DFT results

FePd5 (Cmmm)
functional: PET-OMat-S (machine-learned potential)
G_VRH: 58.84 GPa
Young's modulus E in the Hill approximation: 154.9 GPa
highest Γ-point phonon frequency of the simulation cell: 208.1 1/cm
isotropic Poisson ratio (VRH): 0.317
polycrystalline longitudinal sound velocity: 4.478 km/s
S-wave velocity of the polycrystalline material: 2.319 km/s

NiGe2 (Pnnm)
functional: SevenNet-0 (machine-learned potential)
G_VRH: 22.09 GPa
Young's modulus E in the Hill approximation: 62.25 GPa
highest Γ-point phonon frequency of the simulation cell: 260.5 1/cm
isotropic Poisson ratio (VRH): 0.409
polycrystalline longitudinal sound velocity: 4.509 km/s
S-wave velocity of the polycrystalline material: 1.771 km/s

tetragonal RuNb5SiGe (P-4m2), 2 + 2 superlattice
functional: MACE-MPA-0 (machine-learned potential)
G_VRH: 78.96 GPa
Young's modulus E in the Hill approximation: 209.8 GPa
C11: 343.2 GPa
C12: 123.8 GPa
C13: 130.7 GPa
C33: 381.7 GPa

orthorhombic InCuYTbC (Pmm2), 2 + 2 superlattice
functional: SevenNet-0 (machine-learned potential)
G_VRH: 29.42 GPa
Young's modulus E in the Hill approximation: 79.01 GPa
isotropic Poisson ratio (VRH): 0.343
polycrystalline longitudinal sound velocity: 4.156 km/s
S-wave velocity of the polycrystalline material: 2.032 km/s
Θ_D (elastic): 248.6 K

BaSrCaMgCd2Sb2As2 (Cm), 1 + 1 superlattice
functional: MACE-MPA-0 (machine-learned potential)
G_VRH: 21.07 GPa
Young's modulus E in the Hill approximation: 53.66 GPa
highest Γ-point phonon frequency of the simulation cell: 205.9 1/cm
isotropic Poisson ratio (VRH): 0.274
polycrystalline longitudinal sound velocity: 3.617 km/s
S-wave velocity of the polycrystalline material: 2.019 km/s

NiSiGe (P4/nmm), 1 + 1 superlattice
functional: SevenNet-0 (machine-learned potential)
G_VRH: 20.72 GPa
Young's modulus E in the Hill approximation: 58.88 GPa
isotropic Poisson ratio (VRH): 0.420
polycrystalline longitudinal sound velocity: 5.007 km/s
S-wave velocity of the polycrystalline material: 1.855 km/s
Θ_D (elastic): 256.2 K

trigonal Cs6TeSe5 (P31m)
functional: PET-OMat-S+D3(BJ) (machine-learned potential)
G_VRH: 5.59 GPa
Young's modulus E in the Hill approximation: 14.70 GPa
C11: 24.27 GPa
C12: 14.80 GPa
C13: 8.30 GPa
C33: 14.46 GPa

tetragonal GaAlZnV (I-4m2), 1 + 1 superlattice
functional: PET-OMAD-S (machine-learned potential)
G_VRH: 79.26 GPa
Young's modulus E in the Hill approximation: 196.7 GPa
C11: 209.7 GPa
C12: 110.3 GPa
C13: 71.27 GPa
C33: 215.4 GPa